## rutile (titanium(IV) oxide), Os-on-Ti substitution, net spin 2 μB at charge +2 and 3 μB at charge +1
DD-r²SCAN results
remark: depends on the cell's size; the host also self-traps holes; from an extrapolated curve; such barriers missed their lab check, and real ones can be far lower
classical capture barrier from the configuration-coordinate curves (hole capture at charge +1): 0.11 eV

## amorphous ternary oxide containing indium and gallium in a mole ratio of 1 to 1, O atom (bonded to 2 In and 1 Ga; 2.44 Å from the defect) at interstitial H (charge +1; as a hydroxyl; nearest metals In at 2.5 Å, In at 2.6 Å, In at 2.7 Å, Ga at 2.8 Å and Ga at 2.8 Å)
r2SCAN results
remark: such values missed their lab check; a learned potential made the glass; includes a lasting rearrangement of the glass
quadrupole coupling C_Q of ¹⁷O: 4.07 MHz
field-gradient asymmetry η: 0.75

## monoclinic ZrO2 [P21/c], Ge on Zr's site next to La on Zr's site, charge 0, spin 1/2, about C1 symmetry, nucleus: O with 3 Zr at 2.13 to 2.18 Å and 1 O at 2.15 Å, with the most spin
r²SCAN on HSE06 geometries results
remark: a lower, rearranged state exists
quadrupole coupling eQVzz/h of ¹⁷O: -7.51 MHz
net spin on the atom (in its Voronoi cell): 0.524 electrons

## β-phase ZrF<sub>4</sub>(100), ligand transfer F* + TiBr4 → Br* + TiFBr3, which hands Br to a top Zr atom (originally bonded to 6 F), 1.54 nm² cell
r²SCAN+rVV10 results
remark: the saddle may be that of another motion
Bader charge of the reacting Zr atom at the transition state: 2.79 e
Bader charge of the reacting F atom at the transition state: -0.75 e
Bader charge of the reacting Ti atom at the transition state: 2.02 e
Bader charge of the reacting Br atom at the transition state: -0.55 e

## TaAl3 [I4/mmm], D022 structure, under a constant hydrostatic pressure of 4 GPa, in tension along [100], other stresses relaxed, stress and strain counted from the hydrostatic state
r2SCAN results
remark: past the first instability in r2SCAN
lowest phonon frequency (over a small supercell's wavevectors without the translations, negative if imaginary, at 13.8% tensile strain): -0.75 THz

## amorphous In-Zn oxide (In:Zn = 2:1), O atom (bonded to 3 In and 1 Zn at 2.08 to 2.24 Å), defect-free, quenched sample 5
r²SCAN with semicore states results
remark: such values missed their lab check; a learned potential made the glass; the sign means little, as η is near 1
quadrupole coupling C_Q of ¹⁷O: -2.11 MHz

## interstitial Si near the interface of SiO2 on Si(001) (model 3), 1.0 Å into the amorphous SiO2 from interface 1, bonded to 3 O at charge +2, bonded to 1 H + 3 Si at charge 0
HSE06 results
remark: one site in one model; one charge is only metastable; the defect moves or rebonds away from this site; this method missed its lab check; includes rebonding
mass-weighted displacement ΔQ between the charge states (+2/+1): 19.1 amu^½ Å

## hydroxylated α-cristobalite SiO<sub>2</sub>(101) (single silanols, 4.9 OH/nm²), band of the Si-O stretch of OH bonded to Si (mixed with the motion of the slab's own bonds; bend of OH bonded to Si; the higher in wavenumber of 2 such; 6 modes per cell) at the reacting site before the step O-MoOCl3* + NH3 → O-MoOCl2(NH2)* + HCl (earlier: MoOCl4 binds at O-H and loses Cl as HCl), 1.6 nm² cell
r²SCAN+rVV10 results
remark: such values missed their lab check in r2SCAN+rVV10
harmonic wavenumber of the band's lowest mode: 938 cm-1
harmonic wavenumber of the band's highest mode: 989 cm-1
harmonic wavenumber (as seen by a field normal to the surface): 978 cm-1
harmonic wavenumber (as seen by a field parallel to the surface): 964 cm-1

## In-Ga-Zn oxide (amorphous, 2:1:3 metal atomic ratio), O atom (bonded to 1 In and 3 Zn at 1.93 to 2.23 Å), defect-free, quenched sample 6
LAK on r²SCAN geometries results
remark: such values missed their lab check; a learned potential made the glass
quadrupole coupling C_Q of ¹⁷O: -2.64 MHz

## theta-aluminum(III) oxide, N–F defect pair (N<sub>O</sub>–F<sub>O</sub>), charge +1, spin 1/2, on the O site with 3 Al at a mean 1.83 Å and the O site with 3 Al at a mean 1.79 Å, about C1 symmetry, nucleus: Al with 3 O at 1.75 to 1.79 Å and 1 N at 1.84 Å, 1.84 Å from the atom with the most spin
PBEsol on HSE06 geometries results
quadrupole coupling eQVzz/h of ²⁷Al: 5.20 MHz
net spin on the atom (in its Voronoi cell): 0.004 electrons

## H-terminated (111) face of diamond, one H on every top C atom, ordered monolayer of the alkene C14H28 (C-H* + R-CH=CH2 → C-CH2CH2R*, R = dodecyl), 3.65 molecules per nm², 1 per cell
rev-vdW-DF2 results
number of gauche bonds in the tails: 0 per cell
mean number of bonds to the surface: 1 per molecule
bond length from the molecule's C to the surface's C: 1.58 Å

## one V atom on a free-standing octahedral (1T) SnS<sub>2</sub> monolayer missing one S atom from its upper face
r²SCAN+rVV10 results
remark: this method missed its lab check; a lower state that displaces an atom of the sheet isn't counted
binding energy (at its deepest site, against the free atom, positive if bound): 6.21 eV
energy relative to bulk V (at its deepest site): -1.30 eV
energy relative to an adatom on the pristine sheet (at its deepest site): -1.70 eV

## pristine GaN(10-10), ordered monolayer of the thiol C11H22S (R-SH → RS* + H*, R = undec-10-enyl, H* on a surface anion), 2.43 molecules per nm², 2 per cell
optB88-vdW on rev-vdW-DF2 geometries results
remark: not checked against measurements
reaction energy per molecule (from the uncoated surface and the gas, negative if favourable): -3.85 eV

## H-saturated Si(100)-2×1 (two H per dimer, one on each Si), reaction Si-H* + InCl3 → Si-InCl2* + HCl (ligand exchange on a hydrogen-ended surface), 1.18 nm² cell
transition-state theory on rev-vdW-DF2//r²SCAN+rVV10 results
remark: not checked against measurements; a higher saddle may lie on the way; other bonds change too
log10 of the rate of crossing the barrier in s⁻¹ (from the gas at 1 Torr, per free site, 100 °C): -1.6
log10 of the rate of crossing the barrier in s⁻¹ (from the gas at 1 Torr, per free site, 200 °C): -0.9
log10 of the rate of crossing the barrier in s⁻¹ (from the gas at 1 Torr, per free site, 300 °C): -0.4
log10 of the rate of crossing the barrier in s⁻¹ (from the gas at 1 Torr, per free site, 400 °C): -0.1
log10 of the rate constant of crossing the barrier in s⁻¹ (from the adsorbed state, 100 °C): 1.2
log10 of the rate constant of crossing the barrier in s⁻¹ (from the adsorbed state, 200 °C): 3.7

## hexagonal titanium carbosilicide [P6<sub>3</sub>/mmc, no. 194], Ge-on-Ti substitution, the lowest of the inequivalent sites
optB86b-vdW on r²SCAN geometries results
remark: not checked against measurements
solution energy (against bulk Ge and bulk Ti): 4.68 eV

## cyclo[CH(O)CHCHCHCHCH]* + O* → cyclo[CCHCH(O)CHCHCH]* + OH* on W(110)
optB88-vdW//rev-vdW-DF2 results
remark: not checked against measurements
reaction energy (each species adsorbed separately): 0.83 eV

## hexagonal cobalt metal [P6<sub>3</sub>/mmc, no. 194], unsupported (0001) film with a thickness of 1.19 nm, made, 6 atomic layers, with 9.6 N atoms/nm² adsorbed in an ordered layer on the top face
RPBE on rescaled PBEsol geometries results
largest atomic magnetic moment: 1.76 μB
lowest atomic magnetic moment (negative if opposed to the largest): -0.04 μB
net sum of the atomic magnetic moments (per 13-atom cell): 18.61 μB

## capacitor at V = 0 (film: wurtzite Al<sub>0.67</sub>Sc<sub>0.33</sub>N (0001), both electrodes: TiN (111) with Ti termination), 8 cation planes thick, ordered alloy with zigzag chains of the rarer cation, rock-salt TiN strained to fit the film, single domain, with Y in place of all the outermost cations at its top interface, polarized toward the top interface
RPBE on r²SCAN+rVV10 geometries results
remark: not checked against measurements; the electrode is strained by up to 5.6%; an interface reacted
shift of the top interface's electron barrier from the stoichiometric interface's: -0.68 eV

## decomposition of adsorbed cyclo[C(CH<sub>3</sub>)CH<sub>2</sub>CH<sub>2</sub>CH<sub>2</sub>CH<sub>2</sub>] into the adsorbates cyclo[C(CH<sub>3</sub>)CH<sub>2</sub>CH<sub>2</sub>CH<sub>2</sub>CH] and H on ScSi(010) terminated by Sc and Si (unit cell with c < a < b)
r²SCAN+rVV10//rev-vdW-DF2 results
remark: not checked against measurements
reaction energy (each species adsorbed separately): 0.26 eV

## rock-salt MgO with 2 Sc on Mg sites and 2 N on O sites in a 16-formula-unit supercell, lowest arrangement found, stress-free, space group Fmmm, pseudocubic axes a ≤ b ≤ c
r²SCAN+rVV10 results
remark: not checked against measurements
lattice constant a: 4.235 Å
lattice constant b: 4.249 Å
lattice constant c: 4.249 Å
volume per formula unit: 19.12 Å³
largest deviation of a cell angle from 90°: 0.2 degrees

## zinc blende AlN co-doped with 4.17% Be and 4.17% Zr on the cation sites, stress-free, one quasi-random Al44Be2Zr2N48 cell
LDA results
remark: not checked against measurements
lattice constant a: 4.354 Å

## gaseous Rh(NH2)4F2
PW6B95-D3(BJ)//ωB97X-D3(BJ) results
remark: spin-contaminated
energy of the quartet relative to the doublet: 41.8 kJ/mol

## zinc blende aluminium arsenide, Mn-on-Al substitution, in its lowest form at each charge
HSE06 results
remark: not checked against measurements
isotropic principal value of the elastic dipole (positive if it expands the crystal) (charge -1, Fermi level at the valence band top): 2.7 eV

## amorphous ternary oxide containing indium and zinc in a mole ratio of 5 to 1, O atom (bonded to 4 In; 3.55 Å from the defect) at an O vacancy (charge +2; the missing O was bonded to 3 In and 1 Zn; nearest metals In at 2.2 Å, In at 2.3 Å, Zn at 2.7 Å, In at 2.7 Å and In at 3.4 Å)
r2SCAN results
remark: such values missed their lab check; a learned potential made the glass; the sign means little, as η is near 1
quadrupole coupling C_Q of ¹⁷O: 0.80 MHz
field-gradient asymmetry η: 0.97

## In-Ga-Zn oxide (amorphous, 2:1:2 metal atomic ratio), O atom (neighbours Zn at 1.95 Å (which has 4 O), Ga at 2.15 Å (5 O), In at 2.18 Å (6 O), In at 2.24 Å (6 O); 3.5 Å from the defect) at an O vacancy (charge 0; the missing O was bonded to 2 Ga and 1 Zn; nearest metals Ga at 1.3 Å, Zn at 1.9 Å, Ga at 2.7 Å, Zn at 2.8 Å and In at 3.4 Å)
r2SCAN results
remark: such values missed their lab check; a learned potential made the glass; includes a lasting rearrangement of the glass
quadrupole coupling C_Q of ¹⁷O: -2.07 MHz
field-gradient asymmetry η: 0.68

## a free-standing (001) film of 6 cation layers cut from antipolar orthorhombic (Pbca) ZrO2, indexed on a 10.1 × 5.3 × 5.1 Å cell, bare, doped with 1 Ge for Zr per 53 Å² cell, dopants in the middle layers
PBEsol on r²SCAN+rVV10 geometries results
remark: not checked against measurements
solution energy (taking up rutile GeO2 and giving off monoclinic ZrO2): 0.935 eV per Ge
magnitude of the change on doping in the vacuum-level step: 0.13 eV

## InAlP<sub>2</sub>, P-4m2 phase, with 6.25% of P replaced by C (1.4 × 10^21 cm^-3), ordered alloy, periodic array of neutral dopants, at the undoped r2SCAN lattice, no spin-orbit coupling
HSE06 on r²SCAN geometries results
remark: not checked against measurements
Fermi level below the valence band edge (undoped host with as many holes in rigid bands): 0.306 eV
density of states at the Fermi level (undoped host with as many holes in rigid bands): 9e+21 per eV per cm³

## a P vacancy near the interface of pseudomorphic In0.5Ga0.5P on GaAs(001), 6.3 Å into the In0.5Ga0.5P from interface 1, at a site bonded to 2 Ga + 2 In
r2SCAN results
remark: one site in one model; includes a wider rearrangement of the stack; the same calculation in HSE06 missed its lab check
effective correlation energy U (charge -2): 0.04 eV

## amorphous ternary oxide containing indium and gallium in a mole ratio of 1 to 2, O atom (bonded to 2 In and 2 Ga; 3.16 Å from the defect) at interstitial H (charge -1; as a hydroxyl; nearest metals Ga at 2.4 Å, Ga at 2.5 Å, Ga at 2.5 Å, In at 2.9 Å and Ga at 3.2 Å)
r2SCAN results
remark: such values missed their lab check; a learned potential made the glass; metals trap two of the electrons, and in HSE06 such forms are almost never as stable as charge +1
quadrupole coupling C_Q of ¹⁷O: 2.44 MHz
field-gradient asymmetry η: 0.54

## HfO2 [Pca21], C on O's site next to a vacancy of O, charge -2, at a 4-fold site of O, C1 symmetry
HSE06 at r²SCAN's lattice results
mean distance from C to 4 Hf neighbours (for the defect's C): 2.107 Å

## NH2 adsorbed on Ru(0001) precovered with 3.1 Me-amd per nm², 1.59 nm² cell, Me-amd: N,N'-dimethylacetamidinate
rev-vdW-DF2 results
remark: this method missed its lab check on clean surfaces
formation energy (against NH3(g) and H2(g)): -0.41 eV

## non-crystalline Y<sub>2</sub>Si<sub>2</sub>O<sub>7</sub>, one N2 molecule, at one cell's bottleneck, in a ring of 4 Y, 2 Si and 6 O atoms, centred 1.15 Å from the nearest atom of the undisturbed glass, closest contact N to O 2.32 Å, at the transition state
r²SCAN+rVV10 results
remark: a learned potential made the glass; bonds of the glass change; a lower path may be missing
harmonic wavenumber of the guest with the glass held still (highest mode): 2420 cm-1
harmonic wavenumber of the guest with the glass held still (2nd highest mode): 380 cm-1
harmonic wavenumber of the guest with the glass held still (3rd highest mode): 340 cm-1
harmonic wavenumber of the guest with the glass held still (4th highest mode): 270 cm-1
harmonic wavenumber of the guest with the glass held still (5th highest mode): 220 cm-1